{"compound": "ZrCoC", "space_group": "P-62m", "system": "(10-10) surface, 20.6 Å film", "method": "HSE", "remark": "doubtful: the cells may be in different spin or electronic states, so their differences needn't come from the stated change", "net magnetization [Bohr magnetons per atom]": 0.44}
{"compound": "(100)-oriented intermetallic In6GaSn2 surface", "space_group": "No. 12", "system": "6.2 Å thick", "method": "r²SCAN", "surface energy γ [J/m2]": 0.37}
{"compound": "(11-20)-oriented intermetallic Sc4Ru2ZnGa surface", "space_group": "No. 166", "system": "6.9 Å thick", "method": "r²SCAN", "surface energy γ [J/m2]": 1.57}
{"compound": "intermetallic Hf6Nb12Al11Hg", "space_group": "No. 38", "method": "OFR2", "electronic density of states near the Fermi level (within about 0.4 eV) [states/eV per atom]": 0.711}